ωB97M-V//ωB97X-D3(BJ) run on dissociative attachment (e + GaH → Ga⁻ + H, gas phase) (remark: not checked against measurements; an atom's spin-orbit lowering may be too small) finished: thermochemical threshold E_th(0 K) = 2.62 eV
RPBE + transition-state theory with r2SCAN vibrations run on atomic Rh(ads) on the Rh/Si-terminated (101) plane of MnP-type RhSi, top atoms shifted to the lowest form found in the cut's own cell (remark: the same calculation in r2SCAN missed its lab check on pure metals' adatoms) finished: log10 of the surface-defect hopping diffusivity in cm²/s at 300 °C, transverse to [010] = -13.4, log10 of the surface mass-transport diffusivity δD (cm³/s) at 100 °C across [010], stoichiometric crystal = -40.8, log10 of the surface mass-transport diffusivity δD (cm³/s) at 300 °C across [010], stoichiometric crystal = -29.7, log10 of the surface mass-transport diffusivity δD (cm³/s) at 400 °C across [010], stoichiometric crystal = -26.6
r2SCAN+rVV10 run on free-standing (-201) nanosheet of β-Ga2O3 (C2/m) containing 6 layers of cations, indexed on a 12.2 × 3.0 × 5.8 Å cell, at +2% biaxial strain, bare (remark: the same calculation in HSE06 missed its lab check; the k-mesh can miss a band edge) finished: ionisation potential from the bulk valence band maximum averaged over the two faces = 8.13 eV
r2SCAN on r2SCAN+rVV10 geometries run on amorphous As2Se3, reaction As-Se + H2O → As-OH + H-Se of one molecule with one As-Se bond, at one 2.52 Å bond picked for a low transition state, with the attacked As bonded to 3 Se, and the leaving Se to 2 As at an angle of 87° to the bond (remark: barely checked against measurements; a learned potential made the glass; probably about 0.2 eV too low, to judge by coupled cluster on molecules; includes a lasting rearrangement of the glass) finished: TS energy (relative to the isolated molecule and bare glass) = 0.68 eV
DFT-PBEsol run on In,Ta co-doped antipolar orthorhombic Pbca HfO2 with 6.25% In and 6.25% Ta on the cation sites, stress-free, one quasi-random Hf28In2Ta2O64 cell (remark: not checked against measurements) finished: relative energy with respect to the ferroelectric Pca2_1 phase = -14.6 meV per formula unit
RPBE run on lone Ir atom adsorbed on Cu(111) with both in-plane lattice constants expanded by 3% (remark: the same calculation in r2SCAN+rVV10 missed its lab check on metal adatoms; functionals disagree on its spin) finished: adatom adsorption energy E_ads (gas-phase atom as zero, negative if bound) = -3.609 eV
transition-state theory on rev-vdW-DF2//r2SCAN+rVV10 run on clean Mo(110), Mo(CO)6 adsorbed on a full inhibitor layer of butylphosphonic acid (bound by BuPO3H2 → PC4H10O3* + ½ H2; 5.9 per nm²), less one molecule per cell,, 1.54 nm² cell, gas at 10 Pa (remark: not checked against measurements; the reference layer relaxed to a lower form; with estimated vibrations) finished: log10 θ_eq of the intact molecule at 250 °C, neglecting reactions = -10.0
harmonic transition-state theory on RPBE//rev-vdW-DF2 run on reaction Ti(CH3CH(CH3)O)3(NH)* → Ti(CH3CH(CH3)O)3* + NH* on N/Ti-terminated TiN(100) finished: 200 °C forward rate constant, log10(k/s⁻¹) = -8.1, 300 °C forward rate constant, log10(k/s⁻¹) = -4.4, 400 °C forward rate constant, log10(k/s⁻¹) = -1.8, log10(k_rev/s⁻¹) at 300 °C, per site at unit coverages = 2.3
DFT (r2SCAN) run on 4H-SiC, O_i-F_C pair, in its lowest form at each charge (remark: not checked against measurements) finished: lowest principal elastic dipole moment at charge 0 (positive sign: defect expands the lattice) = 8.9 eV, middle principal value of the elastic dipole tensor P_ij at q = 0 (positive = expands the crystal) = 13.5 eV, largest principal value of the elastic dipole tensor in charge state 0 (positive for lattice expansion) = 22.6 eV
a collision-limit estimate on PBE0-D3(BJ) with Lindemann falloff run on gas-phase reaction Al(CH3CH(CH2)CH3)3 → Al(CH3CH(CH2)CH3)2 + CH3CH(CH2)CH3 (remark: not checked against measurements) finished: common logarithm of an upper bound to k in s⁻¹ at 300 °C, N2 bath gas at 100 Pa = -7.1
r2SCAN+rVV10 run on 4-layer stack of InSe in AbbA BccB CaaC BccB stacking, sites lettered from the bottom, anions in capitals (remark: not checked against measurements) finished: areal binding energy per interlayer interface = 14.89 meV Å⁻², potential step ΔV (upper minus lower vacuum) = -0.5 mV, 2D sheet polarization normal to the plane (positive toward the top) = -0.004 pC/m
r2SCAN-D4//ωB97X-D3(BJ) run on reactant-side complex (gas-phase ligand exchange, RhCl(CO)2 + SiH2I2 → RhI(CO)2 + SiH2ClI), singlet (remark: not checked against measurements) finished: ΔH(298 K) relative to separated reactants = -84.0 kJ/mol
optB88-vdW//rev-vdW-DF2 run on atomic C adsorbed on Ni-terminated δ-Ni2Si(100) (axes b < a < c) (remark: the same calculation in rev-vdW-DF2 missed its lab check) finished: reaction energy of formation from gaseous CH4 and gaseous H2 = 2.58 eV
DFT (r2SCAN) run on oxygen vacancy near the a-HfO2/a-Al2O3 interface, 0.9 Å into the amorphous Al2O3 from interface 1, total charge +1, reaction: H in the O vacancy → the vacancy + H on a nearby anion (remark: one path at one site in one model; not checked against measurements) finished: forward barrier height = 3.07 eV
DFT-PBEsol run on fluorite-type CoSi2 [No. 225], phosphorus–vacancy pair moving on the silicon sublattice, path: the lowest for long-range travel (remark: not checked against measurements) finished: migration barrier = 2.07 eV, activation volume for migration (positive when the barrier increases with pressure) = 3.2 Å^3, dE_m/dε for in-plane biaxial strain, (001) plane (ε > 0 in tension, min. over orientations) = -186 meV/%, highest slope of migration energy vs. tensile biaxial strain in the (001) plane among hop orientations = 48 meV/%, minimum strain derivative of the migration barrier over orientations, uniaxial stress along [100] (tensile strain positive) = -58 meV/%, maximum strain derivative of the migration barrier over orientations, uniaxial stress along [100] (tensile strain positive) = 88 meV/%
DFT (r2SCAN) run on cubic Al [No. 225], (111) cleavage through a layer of interstitial F, 3.63 F per nm² or 1 per 4 primitive cells of the plane, neutral cell, cut between atomic planes 2.30 Å apart (remark: not checked against measurements) finished: change in the work of rigid separation from the pure host value, per fluorine atom = -1.58 eV, critical cleavage stress σ_c for rigid separation = 5.48 GPa, relative change in cohesive strength (peak traction) vs. the pure crystal = -59.7 %
DFT (r2SCAN) run on tetragonal TiAl [No. 123], suspended 0.6 nm diameter [110]-oriented nanowire, indices of the four-atom cell, 5 atoms per repeat, as Al3Ti2 finished: N_broken/N_bulk for bonds no longer than 3.37 Å in the ideal cut = 43 %, ratio of undercoordinated to total atoms N_uc/N_tot for the ideal bulk truncation = 100 %
rev-vdW-DF2 run on dissociation step *CCHCHCCCHC → *CHCHCCCHC + *C on the (211) facet of Ir finished: length of the breaking C-C bond at the TS = 1.98 Å, magnitude of the imaginary vibrational wavenumber at the saddle point, slab kept rigid = 340 cm-1, q_ads(TS), net Bader charge = -1.17 e, zero-point energy correction to the forward activation energy = -0.09 eV
HSE06 on r2SCAN+rVV10 geometries run on vacant O site at the 180° domain wall lying in the (100) plane of the polar o-phase (Pca2₁) of HfO2, with the tetragonal pattern kept and the polar layers in register, charge +2, defect at (0.25, 0.75, 0.25) of the non-polar parent's cell, 3-fold O site, one defect per 51 Å² of wall (remark: not checked against measurements; the defect changes its form as the wall passes; a layer can be half reversed, so the wall's places are only nominal; the wall slides freely from some places; the fixed cell favours places midway through a step; the wall is held partway through a step, so it depends on the defects' spacing; uncorrected for its images' field, which can attract the wall) finished: E_bind (defect–wall, positive when attractive) = 0.523 eV
PBE0-D3(BJ)/SMD//B3LYP-D4 run on the aqueous cleavage of the Ti-O bond of Ti(OH)3-OTi(OH)3 (a cluster model of TiO2) by Cl⁻, 3 further explicit waters, etchant at 1 mol/L, a path on which the metal first binds the new group (remark: this method missed its lab check; includes the metal's uptake of water; the metal may hold too few waters; forms with a further bridge, which can be much lower, were left out) finished: Gibbs energy change ΔG for forming the prereaction complex from the separated reactants at 25 °C = -11.7 kJ/mol, G_rel of the 1st TS (forming Ti–Cl bond, 25 °C, zero at separated reactants) = 50.4 kJ/mol, G_rel of the intermediate after coordination of a new non-water ligand to the metal and before bond cleavage (25 °C, reference: separated reactants) = 35.2 kJ/mol, ΔG‡(TS2) with respect to the separated reactants for Ti–O bond scission at 25 °C = 53.8 kJ/mol, G(product complex) − G(separated reactants) at 25 °C = 34.3 kJ/mol
DFT (LDA) run on oxygen-deficient ferroelectric o-phase Hf0.25Zr0.75O2 (Pca2_1), uncompensated, O-site vacancy fraction 1.56%, stress-free, one quasi-random Zr24Hf8O63 cell, single domain, axis 1 the long one and 3 along the polarization as counted from fluorite (remark: not checked against measurements) finished: elastic stiffness coefficient c44 (Voigt notation) = 89 GPa, elastic stiffness coefficient c55 (Voigt notation) = 96 GPa, elastic stiffness coefficient c66 (Voigt notation) = 134 GPa
ωB97M-V//r2SCAN+rVV10 run on alpha-AlF3 (01-12), 5-fold coordinated site, reaction Al(NMe2)2* + F* → Al vacancy + AlF(NMe2)2(g) at a top Al atom (originally bonded to 5 F), 1.92 nm² cell (remark: not checked against measurements; a state may be metastable) finished: E_des of the etch product = 4.61 eV
TASK on r2SCAN geometries run on 7.6×10²⁰ cm⁻³ Al-doped SiC (polytype 3C, F-43m, C-site dopant fraction 1.56%), periodic array of neutral dopants, at the undoped r2SCAN lattice, no spin-orbit coupling (remark: not checked against measurements) finished: calculated mean energy of the second-lowest minority-spin impurity band in the gap (above the valence band edge) = 1.56 eV, calculated bottom of the second-lowest minority-spin impurity band in the gap (above the valence band edge) = 1.42 eV, calculated top of the second-lowest minority-spin impurity band in the gap (above the valence band edge) = 1.71 eV, filling of the second-lowest minority-spin impurity band in the gap = 52 %, share on Al of the second-lowest minority-spin impurity band in the gap = 20 %, contribution of the neighbors of Al to the second-lowest minority-spin impurity band in the gap = 30 %
rev-vdW-DF2 run on SiH3Cl/IrSi(011), Si-terminated, axes b < a < c (remark: this method missed its lab check; some starts fell apart, so it may be short-lived) finished: E_ads (negative if bound) = -0.39 eV, ΔE_form with SiH4, HCl and H2 gases as the energy reference = -1.15 eV
r2SCAN on HSE06 geometries run on sinoite (Si2N2O), H_i-H_i pair, charge +1, spin 1/2, about C1 symmetry (remark: this charge is never the stable one) finished: sum of H atomic spin populations = 0.78 electrons, sum of N atomic spin populations = 0.14 electrons, sum of O atomic spin populations = 0.07 electrons, sum of Si atomic spin populations = 0.00 electrons
B3LYP-D4/C-PCM run on intermediate in the aqueous cleavage of the Si-Cl bond of SiCl2(OH)-Cl by HF2⁻, 3 further explicit waters, etchant at 1 mol/L, associative path; at this point: adduct finished: d(Si–Cl) for the bond to the leaving group = 2.338 Å, Si–F bond distance (new bond) = 1.622 Å, entering group–reaction centre–leaving group bond angle = 86 degrees
HSE06 on r2SCAN geometries run on a-In–Ga–Zn–O with cation ratio In:Ga:Zn = 10:1:1, In atom (bonded to 5 O; 3.85 Å from the defect) at interstitial H (charge +1; as a hydroxyl; nearest metals In at 2.6 Å, In at 2.7 Å, In at 2.8 Å, Ga at 3.0 Å and In at 3.2 Å) (remark: such values missed their lab check, which had only other elements; a learned potential made the glass; the sign means little, as η is near 1) finished: C_Q (e²qQ/h) of ¹¹⁵In = 334 MHz
DFT (r2SCAN) run on m-phase Hf0.25Zr0.75O2 (P21/c) with a germanium content of 6.25% of all cations, stress-free, one quasi-random Zr23Hf7Ge2O64 cell finished: tr(ε^S)/3 (static, relative) = 19.8, smallest eigenvalue of the static ε_r tensor at zero strain change = 16.9, intermediate principal static κ at fixed strain = 20.3, largest principal static relative permittivity ε^S = 22.2
DFT (r2SCAN) run on a-In–Ga–Zn–O with cation ratio In:Ga:Zn = 4:2:3, O atom (bonded to 1 In, 2 Ga and 1 Zn at 1.90 to 2.28 Å), defect-free, quenched sample 1 (remark: such values missed their lab check; a learned potential made the glass) finished: ¹⁷O C_Q = 1.92 MHz, EFG asymmetry parameter η = 0.84
RPBE-D3//r2SCAN+rVV10 run on SiMe4 adsorbed on bare AlN(10-10), coverage 1.08 per nm², reacted: split into SiC3H9 (on Al and N) and CH3 (on Al), 1 Si-C bond opened (remark: not checked against measurements; other products may be lower) finished: energy change on reactive adsorption of the gas-phase molecule (negative if exothermic) = -2.06 eV
optB88-vdW//rev-vdW-DF2 run on the reaction Ru(acac)2(CO)* → Ru(acac)2* + CO* on Ru(10-11), acac: acetylacetonate (remark: this method puts whole depositions too far uphill) finished: reaction energy for separately adsorbed reactants and products = 0.08 eV
r2SCAN on r2SCAN+rVV10 geometries run on H-terminated Si0.5Ge0.5(100)-(2×1) (one H per dimer atom), C atom (in C4H12HfO4; bonded to 3 H and O; C-O 1.40 Å; one of 3 alike) of reacted Hf(OMe)4 (inserted into a surface Ge-Si bond), coverage 0.82 per nm² (remark: one random arrangement of the alloy; other products may be lower) finished: ground-state Bader charge of C = 0.55 e, final-state partial charge on C from Bader analysis, including the charge of the core hole = -0.52 e, extra electrons in the adsorbate's Bader volumes with the core hole relative to the ground state (overestimate of charge transfer) = 0.12, highest minus lowest initial-state C 1s core-level shift (CLS) among like atoms = 0.31 eV